Computed values

At the r2SCAN+rVV10 level, 1T-hafnium diselenide shows a calculated band gap of 0.8 eV. As measured, it has a band gap of 1.1 eV.
According to r2SCAN meta-GGA, Hf6Pd16Al7 [Fm-3m] has a volume of 16 Å³ per atom.
According to r2SCAN meta-GGA, HfZr2C3 [Immm] has a formation energy of -1.0 eV per atom.
At the r2SCAN+rVV10 level, RbIr4GaAl2Ge [P4/nmm] shows an energy above competing phases of 27 meV/atom and a states at Fermi level of 0.24 per eV per atom.
According to HSE06 hybrid DFT, RbYSe2 [R-3m] has a calculated band gap of 2.8 eV.
At the r2SCAN+rVV10 level, Al2SnTe4 (310) [I422] (remark: perhaps lowered by a distortion) shows a surface energy of 0.3 J/m².
According to r2SCAN meta-GGA, Zn2P3N6 [I-43m] has a volume of 12 Å³ per atom.
According to r2SCAN+rVV10, CuNi3Te4 (10-1) [C2/m] (non-spin-polarized) has a work function of 4.7 eV.
According to r2SCAN+rVV10, Ag2ZnBe3Al2Te8 [P1] has a volume of 27 Å³ per atom.
According to r2SCAN meta-GGA, VW [Imma] has a shear modulus of 75 GPa and a Young's modulus of 205 GPa.
At the r2SCAN meta-GGA level, NaPtAsSeS [P21] shows a density-of-states mass of the electrons of 1.48 mₑ, a density-of-states mass of the holes of 3.64 mₑ, a mean hole mass in r2SCAN of 1.07 mₑ, an electrons' least distance to the next band, among the states near their edge of 0.80 eV, an electron mass in the lightest direction of 0.43 mₑ and an electron mass in the heaviest direction of 0.92 mₑ.
According to r2SCAN meta-GGA, MnAl30GeO48 [P1] has a calculated band gap of 2.7 eV.